DFT results

Q: What does PET-OMat-S (machine-learned potential) give for InGaPSb (R3m) (under uniaxial strain of +1.2% in the [0001] direction)?
A: The lowest optical phonon at the zone centre (negative if imaginary) is 32.47 cm⁻¹.